Calculated properties

Task: estimate the r2SCAN meta-GGA result for orthorhombic La2PtZn3 (Pmm2).
Answer: average volume of lanthanum atoms by Bader partitioning 22.9 Å3, average volume of platinum atoms by Bader partitioning 27.4 Å3 and average volume of zinc atoms by Bader partitioning 21.0 Å3

Q: What does r2SCAN meta-GGA give for trigonal MgAgAu2Zn2 (P-3m1)?
A: The average volume of magnesium atoms by Bader partitioning is 5.7 Å3, the average volume of silver atoms by Bader partitioning is 18.2 Å3, the average volume of gold atoms by Bader partitioning is 24.2 Å3 and the average volume of zinc atoms by Bader partitioning is 13.1 Å3.

Q: What does r2SCAN meta-GGA give for CaHfPd6 (P4/mmm)?
A: The average volume of calcium atoms by Bader partitioning is 11.5 Å3, the average volume of hafnium atoms by Bader partitioning is 12.3 Å3 and the average volume of palladium atoms by Bader partitioning is 18.0 Å3.

Task: estimate the r2SCAN meta-GGA result for SrCu4AsP2 (P4/mmm).
Answer: average volume of strontium atoms by Bader partitioning 16.4 Å3, average volume of copper atoms by Bader partitioning 13.2 Å3, average volume of arsenic atoms by Bader partitioning 19.5 Å3 and average volume of phosphorus atoms by Bader partitioning 19.6 Å3

Q: What does r2SCAN meta-GGA give for monoclinic Ca2AgZn2 (C2/c)?
A: The average volume of calcium atoms by Bader partitioning is 15.7 Å3, the average volume of silver atoms by Bader partitioning is 31.9 Å3 and the average volume of zinc atoms by Bader partitioning is 25.9 Å3.

Q: What does r2SCAN meta-GGA give for monoclinic Na3CeNp2N6 (C2/m)?
A: The average volume of sodium atoms by Bader partitioning is 9.1 Å3, the average volume of cerium atoms by Bader partitioning is 17.4 Å3, the average volume of neptunium atoms by Bader partitioning is 16.3 Å3 and the average volume of nitrogen atoms by Bader partitioning is 17.2 Å3.

Q: What does r2SCAN meta-GGA give for trigonal Sr2MgNiIn6 (P-3m1)?
A: The average volume of strontium atoms by Bader partitioning is 21.5 Å3, the average volume of magnesium atoms by Bader partitioning is 8.5 Å3, the average volume of nickel atoms by Bader partitioning is 16.5 Å3 and the average volume of indium atoms by Bader partitioning is 32.5 Å3.

Task: estimate the r2SCAN meta-GGA result for orthorhombic Ti3VC3 (Cmcm).
Answer: average volume of titanium atoms by Bader partitioning 8.9 Å3, average volume of vanadium atoms by Bader partitioning 13.2 Å3 and average volume of carbon atoms by Bader partitioning 12.7 Å3

Task: estimate the r2SCAN meta-GGA result for MgNb4O10 (P1).
Answer: average volume of magnesium atoms by Bader partitioning 4.6 Å3, average volume of niobium atoms by Bader partitioning 9.7 Å3 and average volume of oxygen atoms by Bader partitioning 13.4 Å3

Q: What does r2SCAN meta-GGA give for rhombohedral LaMgAg4In2 (R-3m)?
A: The average volume of lanthanum atoms by Bader partitioning is 23.9 Å3, the average volume of magnesium atoms by Bader partitioning is 6.3 Å3, the average volume of silver atoms by Bader partitioning is 24.3 Å3 and the average volume of indium atoms by Bader partitioning is 23.0 Å3.

Q: What does r2SCAN meta-GGA give for Ti6SiSb2 (P-62m)?
A: The average volume of titanium atoms by Bader partitioning is 12.6 Å3, the average volume of silicon atoms by Bader partitioning is 23.8 Å3 and the average volume of antimony atoms by Bader partitioning is 30.3 Å3.

Task: estimate the r2SCAN meta-GGA result for cubic ordered Hf0.25Ti0.75N (Pm-3m).
Answer: average volume of hafnium atoms by Bader partitioning 10.0 Å3, average volume of titanium atoms by Bader partitioning 8.1 Å3 and average volume of nitrogen atoms by Bader partitioning 11.7 Å3

Task: estimate the r²SCAN+U result for rhombohedral CrTi3Sn2(PO4)6 (R3).
Answer: average volume of chromium atoms by Bader partitioning 7.8 Å3, average volume of titanium atoms by Bader partitioning 7.2 Å3, average volume of tin atoms by Bader partitioning 23.8 Å3, average volume of phosphorus atoms by Bader partitioning 2.8 Å3 and average volume of oxygen atoms by Bader partitioning 15.6 Å3

Task: estimate the r2SCAN meta-GGA result for tetragonal Ni2RhZn (I4/mmm).
Answer: average volume of nickel atoms by Bader partitioning 11.1 Å3, average volume of rhodium atoms by Bader partitioning 15.2 Å3 and average volume of zinc atoms by Bader partitioning 10.5 Å3

Q: What does r2SCAN meta-GGA give for orthorhombic Ca3NiCu2 (Pnma)?
A: The average volume of calcium atoms by Bader partitioning is 16.3 Å3, the average volume of nickel atoms by Bader partitioning is 24.0 Å3 and the average volume of copper atoms by Bader partitioning is 33.3 Å3.

Q: What does r2SCAN meta-GGA give for tetragonal Au4Ga3 (I4/mmm)?
A: The average volume of gold atoms by Bader partitioning is 20.4 Å3 and the average volume of gallium atoms by Bader partitioning is 13.3 Å3.

Task: estimate the r2SCAN meta-GGA result for rhombohedral Li2CrPoO6 (R3).
Answer: average volume of lithium atoms by Bader partitioning 3.1 Å3, average volume of chromium atoms by Bader partitioning 6.3 Å3, average volume of polonium atoms by Bader partitioning 16.8 Å3 and average volume of oxygen atoms by Bader partitioning 13.7 Å3

Q: What does r2SCAN meta-GGA give for Li2Ba2Pb7(P4O13)2(P2O7)2 (P-1)?
A: The average volume of lithium atoms by Bader partitioning is 3.1 Å3, the average volume of barium atoms by Bader partitioning is 23.8 Å3, the average volume of lead atoms by Bader partitioning is 21.8 Å3, the average volume of phosphorus atoms by Bader partitioning is 2.9 Å3 and the average volume of oxygen atoms by Bader partitioning is 15.8 Å3.

Q: What does r2SCAN meta-GGA give for tetragonal La4ScZn5 (P4/mmm)?
A: The average volume of lanthanum atoms by Bader partitioning is 25.5 Å3, the average volume of scandium atoms by Bader partitioning is 13.4 Å3 and the average volume of zinc atoms by Bader partitioning is 26.3 Å3.

Task: estimate the r2SCAN meta-GGA result for cubic La21Mn8C12Sb7 (Fm-3m).
Answer: average volume of lanthanum atoms by Bader partitioning 24.6 Å3, average volume of manganese atoms by Bader partitioning 14.1 Å3, average volume of carbon atoms by Bader partitioning 15.8 Å3 and average volume of antimony atoms by Bader partitioning 46.5 Å3

Q: What does r2SCAN meta-GGA give for triclinic BaAgF5 (P-1)?
A: The average volume of silver atoms by Bader partitioning is 13.2 Å3, the average volume of barium atoms by Bader partitioning is 24.0 Å3 and the average volume of fluorine atoms by Bader partitioning is 13.9 Å3.

Q: What does r2SCAN meta-GGA give for monoclinic BaIn11Sn (C2/m)?
A: The average volume of barium atoms by Bader partitioning is 30.9 Å3, the average volume of indium atoms by Bader partitioning is 28.0 Å3 and the average volume of tin atoms by Bader partitioning is 30.1 Å3.

Q: What does r2SCAN meta-GGA give for orthorhombic AuZnGa4 (P222)?
A: The average volume of gold atoms by Bader partitioning is 22.8 Å3, the average volume of zinc atoms by Bader partitioning is 14.3 Å3 and the average volume of gallium atoms by Bader partitioning is 16.9 Å3.

Task: estimate the r2SCAN meta-GGA result for YTi2Ge2 (I4/mmm).
Answer: average volume of yttrium atoms by Bader partitioning 16.3 Å3, average volume of titanium atoms by Bader partitioning 13.5 Å3 and average volume of germanium atoms by Bader partitioning 26.6 Å3

Task: estimate the r2SCAN meta-GGA result for monoclinic Ca2YTaO6 (P2_1/c).
Answer: average volume of calcium atoms by Bader partitioning 11.9 Å3, average volume of yttrium atoms by Bader partitioning 12.1 Å3, average volume of tantalum atoms by Bader partitioning 8.9 Å3 and average volume of oxygen atoms by Bader partitioning 14.3 Å3

Task: estimate the r2SCAN meta-GGA result for monoclinic Ca2MgIr2In3 (Cm).
Answer: average volume of calcium atoms by Bader partitioning 14.4 Å3, average volume of magnesium atoms by Bader partitioning 8.3 Å3, average volume of iridium atoms by Bader partitioning 32.1 Å3 and average volume of indium atoms by Bader partitioning 25.7 Å3

Q: What does r²SCAN+rVV10 give for triclinic C6H9Br2IN2 (P-1)?
A: The average volume of carbon atoms by Bader partitioning is 9.6 Å3, the average volume of hydrogen atoms by Bader partitioning is 5.2 Å3, the average volume of nitrogen atoms by Bader partitioning is 14.7 Å3, the average volume of iodine atoms by Bader partitioning is 42.0 Å3 and the average volume of bromine atoms by Bader partitioning is 38.7 Å3.

Q: What does r2SCAN meta-GGA give for tetragonal V2MoRu (P4/mmm)?
A: The average volume of vanadium atoms by Bader partitioning is 9.9 Å3, the average volume of molybdenum atoms by Bader partitioning is 16.7 Å3 and the average volume of ruthenium atoms by Bader partitioning is 18.6 Å3.

Q: What does r²SCAN+U+rVV10 give for monoclinic Ga2VI8 (C2/m)?
A: The average volume of gallium atoms by Bader partitioning is 15.3 Å3, the average volume of vanadium atoms by Bader partitioning is 13.4 Å3 and the average volume of iodine atoms by Bader partitioning is 47.1 Å3.

Task: estimate the r²SCAN+rVV10 result for monoclinic SbTeSe3 (P2_1/m).
Answer: average volume of antimony atoms by Bader partitioning 27.2 Å3, average volume of tellurium atoms by Bader partitioning 33.0 Å3 and average volume of selenium atoms by Bader partitioning 32.5 Å3

Q: What does r2SCAN meta-GGA give for MnCu7Al4 (P-1)?
A: The average volume of manganese atoms by Bader partitioning is 12.9 Å3, the average volume of copper atoms by Bader partitioning is 14.9 Å3 and the average volume of aluminum atoms by Bader partitioning is 8.8 Å3.

Q: What does r2SCAN meta-GGA give for orthorhombic ZrV5Mo6 (Immm)?
A: The average volume of zirconium atoms by Bader partitioning is 13.4 Å3, the average volume of vanadium atoms by Bader partitioning is 11.1 Å3 and the average volume of molybdenum atoms by Bader partitioning is 18.4 Å3.